We ran r2SCAN+rVV10 on RbK(NH2)2 (space group Pm) and found that its minimum interatomic separation between neighbouring layers is 2.22 Å. When Co2PdNb4Se12 (cobalt palladium niobium selenide) (space group C2/m) is calculated with r2SCAN+rVV10, the minimum interatomic separation between neighbouring layers is 3.44 Å. When VSe5 (vanadium selenide) (space group Cmcm) is calculated with r2SCAN+rVV10, the minimum interatomic separation between neighbouring layers is 3.92 Å. We ran r2SCAN+rVV10 on Sc2IBr3 (space group C2/m) and found that its minimum interatomic separation between neighbouring layers is 3.71 Å. When Au2ZrTe3 (space group P21/m) is calculated with r2SCAN+rVV10, the minimum interatomic separation between neighbouring layers is 3.77 Å. When TaVTe3 (tantalum vanadium telluride) (space group C2/m) is calculated with r2SCAN+rVV10, the minimum interatomic separation between neighbouring layers is 3.87 Å. We ran r2SCAN+rVV10 on NiTeSe4 (space group C2/m) and found that its minimum interatomic separation between neighbouring layers is 3.44 Å. When CoVSe4 (cobalt vanadium selenide) (space group Cm) is calculated with r2SCAN+rVV10, the minimum interatomic separation between neighbouring layers is 3.51 Å. We ran r2SCAN+rVV10 on Fe2SeS (space group P4mm) and found that its minimum interatomic separation between neighbouring layers is 3.71 Å.